{"formula": "TiBr2", "sg": "Fd-3m", "xc": "r2SCAN+U+rVV10", "enthalpy of formation [eV atom⁻¹]": -1.46, "experiment": "TiBr2 (P-3m1): formation enthalpy -397.5 kJ/mol (298 K)"}
{"formula": "CmHfTa3C5", "sg": "R3m", "xc": "DFT (r2SCAN)", "enthalpy of formation [eV atom⁻¹]": -0.71}
{"formula": "Sc2Hf2ZrPt5", "sg": "Cmcm", "xc": "DFT (r2SCAN)", "enthalpy of formation [eV atom⁻¹]": -1.24}
{"formula": "Be6Fe2O9", "sg": "Cm", "xc": "r2SCAN+U", "enthalpy of formation [eV atom⁻¹]": -2.48}
{"formula": "cryolite-type Na3LuF6", "sg": "P2_1/c", "xc": "DFT (r2SCAN)", "enthalpy of formation [eV atom⁻¹]": -3.51}
{"formula": "CdAlBiTe", "sg": "R3m", "xc": "DFT (r2SCAN)", "enthalpy of formation [eV atom⁻¹]": -0.29}
{"formula": "Tl2BaO4", "sg": "Fd-3m", "xc": "DFT (r2SCAN)", "enthalpy of formation [eV atom⁻¹]": -1.39}
{"formula": "LiBi3O6", "sg": "P21/c", "xc": "r2SCAN+D4", "enthalpy of formation [eV atom⁻¹]": -1.34}
{"formula": "CsZnFeSe3", "sg": "Ama2", "xc": "r2SCAN+rVV10", "enthalpy of formation [eV atom⁻¹]": -0.86}
{"formula": "EuPdSb", "sg": "Pnma", "xc": "DFT (PBE)", "enthalpy of formation [eV atom⁻¹]": -0.99}
{"formula": "Li2CrTi2OF14", "sg": "I4_1/a", "xc": "r2SCAN+rVV10", "enthalpy of formation [eV atom⁻¹]": -3.12}
{"formula": "KPt2P", "sg": "P6_3/mmc", "xc": "DFT (r2SCAN)", "enthalpy of formation [eV atom⁻¹]": -0.36}
{"formula": "NaGaGe", "sg": "P6_3/mmc", "xc": "DFT (r2SCAN)", "enthalpy of formation [eV atom⁻¹]": -0.22}
{"formula": "Tl2PbZrSe4", "sg": "C2/c", "xc": "DFT (r2SCAN)", "enthalpy of formation [eV atom⁻¹]": -0.98}
{"formula": "LiMg2InTe4", "sg": "I-4", "xc": "HSEsol", "enthalpy of formation [eV atom⁻¹]": -0.87}
{"formula": "double perovskite Sr2LuTaO6", "xc": "DFT (r2SCAN)", "enthalpy of formation [eV atom⁻¹]": -3.38}
{"formula": "MnTiO4", "sg": "I41/a", "xc": "DFT (r2SCAN)", "enthalpy of formation [eV atom⁻¹]": -2.64}
{"formula": "LaRhSi2", "sg": "Cmcm", "xc": "DFT (r2SCAN)", "enthalpy of formation [eV atom⁻¹]": -0.99}
{"formula": "K2Pb2TeSe2", "sg": "C2/c", "xc": "r2SCAN+rVV10", "enthalpy of formation [eV atom⁻¹]": -0.86}
{"formula": "VAl", "sg": "Cmmm", "case": "no spin", "xc": "DFT (r2SCAN)", "enthalpy of formation [eV atom⁻¹]": -0.28}
{"formula": "Ti4Nb3Ga", "sg": "P4/mmm", "xc": "DFT (PBE)", "enthalpy of formation [eV atom⁻¹]": -0.10}
{"formula": "SrNi12B6", "sg": "R-3m", "xc": "DFT (PBE)", "enthalpy of formation [eV atom⁻¹]": -0.35}
{"formula": "RuSn2", "sg": "Fm-3m", "xc": "DFT (r2SCAN)", "enthalpy of formation [eV atom⁻¹]": -0.03}
{"formula": "Lu2I2BrCl3", "sg": "C2", "xc": "r2SCAN+rVV10", "enthalpy of formation [eV atom⁻¹]": -2.12}
{"formula": "NaBiO2", "sg": "Cc", "xc": "rev-vdW-DF2", "enthalpy of formation [eV atom⁻¹]": -1.44}
{"formula": "antiperovskite Ca3BiN", "sg": "Pm-3m", "xc": "r2SCAN+rVV10", "enthalpy of formation [eV atom⁻¹]": -1.25}
{"formula": "Fe4TeSe5", "sg": "P1", "xc": "DFT (r2SCAN)", "enthalpy of formation [eV atom⁻¹]": -0.26}
{"formula": "Re2I3Cl5", "sg": "P2/c", "xc": "r2SCAN+rVV10", "enthalpy of formation [eV atom⁻¹]": -0.56}
{"formula": "Ca2AuBi", "sg": "Fm-3m", "xc": "DFT (PBE)", "enthalpy of formation [eV atom⁻¹]": -0.84}
{"formula": "Rb2LiVO4", "sg": "Cmc2_1", "xc": "r2SCAN+rVV10", "enthalpy of formation [eV atom⁻¹]": -2.47}
{"formula": "Lu2C", "sg": "R-3m", "xc": "r2SCAN+rVV10", "enthalpy of formation [eV atom⁻¹]": -0.50}
{"formula": "Ba(OH)2·H2O", "sg": "Pmc2_1", "xc": "DFT (r2SCAN)", "enthalpy of formation [eV atom⁻¹]": -1.62, "experiment": "Ba(OH)2(H2O) (phase not stated): formation enthalpy -298.4 kcal/mol (298 K)"}